HSE06@PBE run on CdTe [P6422] (remark: doubtful: the step to a band edge, which was taken from another method's bands, may not hold here) finished: computed minimum vertical band gap = 0.917 eV [expt.: CdTe (zinc blende, F-43m): band gap = 1.5 eV]